Computed values

Cu2CrScO4 [C2/m] by AM05 → net spin moment 0.00 μ_B/atom
HgHfI6 [R-3] by SevenNet-0+D3(BJ) (machine-learned potential) → formation energy from the elements -0.98 eV/atom
HfPbGe2O8 [Pmmm] by r2SCAN → atomic volume 11.3 A^3/atom
SrHOI [P63mc] by LDA → B_0 40 GPa
IrZn2 [P-62m] by SG4 → atomic volume 14.0 A^3/atom
ScGaAlN3 [I4mm], biaxially strained by +3% in the (110) plane by PBE0 → theoretical E_g (direct) 2.810 eV
Hg4S2SeTe [Cm] by r2SCAN (remark: without LO-TO splitting) → highest Γ-point phonon frequency 254 cm^-1
SrPb2SnTe4 [P2/m] by r2SCAN → lowest optical phonon frequency at Γ (imaginary shown as negative) -40.07 cm^-1
RhNi7 [Fm-3m] by rSCAN (remark: doubtful: it includes the strain energy of another functional's geometry) → formation energy from the elements 0.01 eV/atom
In5N2PAs2 [Imm2] by HSE06 → formation energy from the elements -0.03 eV/atom
K4SeSO6 [P3m1] by LDA → atomic volume 16.9 A^3/atom
Ti3Ir2NiAl3 [P-62m], ε_biax = +4.5% in the (0001) plane, all other strains zero by PBEsol → lowest optical phonon frequency at Γ (imaginary shown as negative) 81.89 cm^-1